Calculated properties

At the hybrid DFT (HSE06) level, Ti on Si's site near the interface of pseudomorphic Si0.75Ge0.25 on Si(001) (2.1 Å into the Si0.75Ge0.25 from interface 1, at a site bonded to 4 Si) (remark: one site in one model; shallow levels aren't counted) shows a stable charge state q at E$_{F}$ = E$_{V}$ (Si$_{0.75}$Ge$_{0.25}$) of 0.00 e and an equilibrium charge state with E$_{F}$ at the conduction band edge of Si$_{0.75}$Ge$_{0.25}$ of -1 e.

At the TASK level, interstitial H near the interface of SiO2 on Si0.75Ge0.25(110) strained to Si (0.3 Å into the Si0.75Ge0.25 from interface 1, bonded to 2 Si at charge +1, bonded to 1 Si at charge -1) (remark: one site in one model; shallow levels aren't counted) shows a stable charge state q at E$_{F}$ = E$_{V}$ (Si$_{0.75}$Ge$_{0.25}$) of 1 e and an equilibrium charge state with E$_{F}$ at the conduction band edge of Si$_{0.75}$Ge$_{0.25}$ of -1 e.